Calculated properties

Crystal & System & Theory & Remark & Result \\
\hline
Cu2O(100) with 5.6 bridging OH per nm² (a model of copper's native oxide), carrying the product of O-H* + MoOCl4 → O-MoOCl3* + HCl & reaction MoOCl3* + H2 → MoHOCl2* + HCl, 1.43 nm² surface unit cell & r2SCAN+rVV10 & the precursor's own reaction is doubtful & Bader net atomic charge of the reacting Mo at the saddle point 2.20 e; Bader net atomic charge of the reacting Cl at the saddle point -0.50 e \\
pristine Mo(110) & reaction Si(NCO)4 → Si(NCO)3* + NCO* at a full inhibitor layer of aniline (bound by aniline → C6H6N* + ½ H2; 2.6 per nm²), 1.54 nm² surface unit cell & r2SCAN+rVV10 & an unconfirmed saddle & Bader net atomic charge of the reacting Mo at the saddle point 0.62 e; Bader net atomic charge of the reacting Si at the saddle point 3.25 e; Bader net atomic charge of the reacting N at the saddle point -1.46 e \\